Calculated properties

In the lab, LiI (Fm-3m) shows an ionisation energy of 7.3 eV (photoemission threshold). When a (110) slab of rock-salt lithium iodide (10.5 Å thick) is calculated with PBEsol, the ionization potential is 5.68 eV.
We ran HISS on trigonal barium silicide (P-3m1, trigonal) and found that its DOS within ~0.4 eV of EF is 0.188 states/eV per atom.